Within r²SCAN+rVV10, Ba2HOBr (space group Cmme) is found to have a me* (DOS) of 1.2 m0, an effective DOS Nc (T = 300 K) of 3.3e+19 cm⁻³, an energy difference between the first and second conduction bands of 0.00 eV, an effective mass of holes of 2.6 m0, a hole density-of-states effective mass of 7.0 m0 and a valence band effective density of states Nv at 300 K of 4.6e+20 cm⁻³.

Ca3AsBr3 (space group Pm-3m) was studied in r²SCAN+rVV10, where its me* (DOS) equals 1.2 m0, its effective DOS Nc (T = 300 K) equals 3.3e+19 cm⁻³, its energy difference between the first and second conduction bands equals 0.00 eV, its effective mass of holes equals 0.57 m0, its hole density-of-states effective mass equals 1.1 m0 and its valence band effective density of states Nv at 300 K equals 2.9e+19 cm⁻³.

LiAcBiH (space group P3m1) was studied in DFT-r2SCAN, where its me* (DOS) equals 0.34 m0, its effective DOS Nc (T = 300 K) equals 4.9e+18 cm⁻³, its energy difference between the first and second conduction bands equals 1.70 eV, its effective mass of holes equals 1.3 m0, its hole density-of-states effective mass equals 1.4 m0 and its valence band effective density of states Nv at 300 K equals 4e+19 cm⁻³.

Within r²SCAN+rVV10, Rb2HfTeS2 (space group Cmcm) is found to have a me* (DOS) of 1.4 m0, an effective DOS Nc (T = 300 K) of 3.9e+19 cm⁻³, an energy difference between the first and second conduction bands of 0.73 eV, an effective mass of holes of 0.96 m0, a hole density-of-states effective mass of 1.6 m0 and a valence band effective density of states Nv at 300 K of 5.2e+19 cm⁻³.

CsAlSe2 (space group C2/c) was studied in r²SCAN+rVV10, where its me* (DOS) equals 0.28 m0, its effective DOS Nc (T = 300 K) equals 3.8e+18 cm⁻³, its energy difference between the first and second conduction bands equals 0.55 eV, its effective mass of holes equals 1.7 m0, its hole density-of-states effective mass equals 3.1 m0 and its valence band effective density of states Nv at 300 K equals 1.4e+20 cm⁻³.

PaVSiO6 (space group P312) was studied in DFT-r2SCAN, where its me* (DOS) equals 4.4 m0, its effective DOS Nc (T = 300 K) equals 2.3e+20 cm⁻³, its energy distance to the next-lowest conduction band with the same spin orientation equals 0.07 eV, its effective mass of holes equals 12 m0, its hole density-of-states effective mass equals 14 m0 and its valence band effective density of states Nv at 300 K equals 1.3e+21 cm⁻³.

CdFe2AsO4 (space group C2/c) was studied in r²SCAN+U, where its me* (DOS) equals 0.68 m0, its effective DOS Nc (T = 300 K) equals 1.4e+19 cm⁻³, its energy distance to the next-lowest conduction band with the same spin orientation equals 1.03 eV, its effective mass of holes equals 0.20 m0, its hole density-of-states effective mass equals 0.78 m0 and its valence band effective density of states Nv at 300 K equals 1.7e+19 cm⁻³.

ZnCoF4 (space group P21/c) was studied in r²SCAN+U, where its me* (DOS) equals 0.49 m0, its effective DOS Nc (T = 300 K) equals 8.5e+18 cm⁻³, its energy distance to the next-lowest conduction band with the same spin orientation equals 0.22 eV, its effective mass of holes equals 18 m0, its hole density-of-states effective mass equals 19 m0 and its valence band effective density of states Nv at 300 K equals 2.1e+21 cm⁻³.

Li4Fe2WTeO12 (space group P1) was studied in r²SCAN+U, where its me* (DOS) equals 5.8 m0, its effective DOS Nc (T = 300 K) equals 3.5e+20 cm⁻³, its energy distance to the next-lowest conduction band with the same spin orientation equals 0.03 eV, its effective mass of holes equals 3.3 m0, its hole density-of-states effective mass equals 5.8 m0 and its valence band effective density of states Nv at 300 K equals 3.5e+20 cm⁻³.

Within DFT-r2SCAN, Na2Al2Se3 (space group C2/m) is found to have a me* (DOS) of 0.96 m0, an effective DOS Nc (T = 300 K) of 2.4e+19 cm⁻³, an energy difference between the first and second conduction bands of 0.44 eV, an effective mass of holes of 0.76 m0, a hole density-of-states effective mass of 2.0 m0 and a valence band effective density of states Nv at 300 K of 7.1e+19 cm⁻³.

BaSrS2 (space group R3m) was studied in r²SCAN+rVV10, where its me* (DOS) equals 1.4 m0, its effective DOS Nc (T = 300 K) equals 4.1e+19 cm⁻³, its energy difference between the first and second conduction bands equals 2.05 eV, its effective mass of holes equals 0.65 m0, its hole density-of-states effective mass equals 0.77 m0 and its valence band effective density of states Nv at 300 K equals 1.7e+19 cm⁻³.

Within r²SCAN+U, Mn2Nb3VO12 (space group Pc) is found to have a me* (DOS) of 4.9 m0, an effective DOS Nc (T = 300 K) of 2.7e+20 cm⁻³, an energy distance to the next-lowest conduction band with the same spin orientation of 0.15 eV, a ΔE from CBM to opposite-spin CBM of 0.33 eV, an effective mass of holes of 18 m0 and a hole density-of-states effective mass of 9.6 m0.

Within DFT-r2SCAN, LiO3 (space group Imm2) is found to have a me* (DOS) of 5.4 m0, an effective DOS Nc (T = 300 K) of 3.1e+20 cm⁻³, an energy distance to the next-lowest conduction band with the same spin orientation of 4.57 eV, an effective mass of holes of 6.2 m0, a hole density-of-states effective mass of 13 m0 and a valence band effective density of states Nv at 300 K of 1.1e+21 cm⁻³.

C4H6HgN8S2 (space group P2_1/c) was studied in r²SCAN+rVV10, where its me* (DOS) equals 6.3 m0, its effective DOS Nc (T = 300 K) equals 4e+20 cm⁻³, its energy difference between the first and second conduction bands equals 0.00 eV, its effective mass of holes equals 2.4 m0, its hole density-of-states effective mass equals 4.4 m0 and its valence band effective density of states Nv at 300 K equals 2.3e+20 cm⁻³.

Li4MgPoO6 (space group C2) was studied in DFT-r2SCAN, where its me* (DOS) equals 0.74 m0, its effective DOS Nc (T = 300 K) equals 1.6e+19 cm⁻³, its energy difference between the first and second conduction bands equals 4.62 eV, its effective mass of holes equals 2.5 m0, its hole density-of-states effective mass equals 3.5 m0 and its valence band effective density of states Nv at 300 K equals 1.6e+20 cm⁻³.

Mn6O11F (space group Cm) was studied in r²SCAN+U, where its me* (DOS) equals 0.92 m0, its effective DOS Nc (T = 300 K) equals 2.2e+19 cm⁻³, its energy distance to the next-lowest conduction band with the same spin orientation equals 0.41 eV, its ΔE from CBM to opposite-spin CBM equals 0.14 eV, its effective mass of holes equals 1.3 m0 and its hole density-of-states effective mass equals 1.5 m0.